Simulation summary

[r2SCAN meta-GGA] (10-10) CuIn surface (P6/mmm), half a layer of CuIn termination above In: surface energy σ = 0.92 J/m²
[r²SCAN+rVV10] (10-10) CaCuBi surface (P63/mmc), Cu (out of CuBi) termination above Bi (out of CuBi) and 2 Ca: surface energy σ = 0.94 J/m²
[r2SCAN meta-GGA] (1 0 1) CeIr2Si surface (I41/amd), Ce termination above Ir, Si, Ir and Ce: surface energy σ = 1.91 J/m²
[r²SCAN+rVV10] Rb2TeSe2 (Cmc21), (110) surface, ending in Rb over Se and Te: surface energy σ = 0.30 J/m²
[r²SCAN+rVV10] (1 -1 0) C12H10Dy2O16 surface (P-1), HO termination above H and H: surface energy σ = 0.36 J/m²
[r2SCAN meta-GGA] (11-20) 21R-SiC surface, SiC termination above SiC: surface energy σ = 3.10 J/m²; vs measured: SiC (phase not stated): mean surface energy 2.8 J/m² (ceramic)
[r²SCAN+rVV10] (1 1 6) In2AlSb3 surface (I-4m2), In2AlSb3 termination above In2AlSb3: surface energy σ = 0.61 J/m²
[r2SCAN meta-GGA] (1 1 0) Heusler Co2MnSi surface, Co2MnSi termination above Co2MnSi: surface energy σ = 2.41 J/m²